Calculated properties

crystal	system	theory	remark	BE(Mo 3d5/2) relative to the Fermi edge with single-line experimental calibration [eV]	ΔE_B(Mo 3d5/2) relative to the substrate line [eV]
bare Mo(110)	surface Mo atom (bonded to H and 10 Mo, and to 2 C of the adsorbate; 0.1 Å above the adsorbate-free surface's top heavy atom) beside reacted AlEt3 (split into C4H10Al (on Mo) and C2H5 (on Mo)), coverage 0.89 per nm²	RPBE ΔSCF on r²SCAN+rVV10 geometries	its lab check passed, but had no case like this; other products may be lower	227.85	-0.05